## trigonal YLuO3 (P3m1, trigonal)
DFT-PBEsol results
remark: doubtful
longest Lu bond length in the first coordination shell: 2.215 Å